Calculated properties

Calculations on Ti2Nb3Co5 (space group P4/mmm) with PET-OMat-S (machine-learned potential) yield a shear modulus (Hill average) of 57.48 GPa, a Young's modulus (Hill average) of 156.0 GPa, an elastic constant C11 of 251.4 GPa, an elastic constant C12 of 127.4 GPa, an elastic constant C13 of 153.4 GPa and an elastic constant C33 of 273.3 GPa.
With PET-OMAD-S+D3(BJ) (machine-learned potential), we obtain for B2Cl3I3 (space group P-6, No. 174) a shear modulus (Hill average) of 3.57 GPa, a Young's modulus (Hill average) of 9.21 GPa, an elastic constant C11 of 17.60 GPa, an elastic constant C12 of -0.54 GPa, an elastic constant C13 of 5.38 GPa and an elastic constant C33 of 10.45 GPa.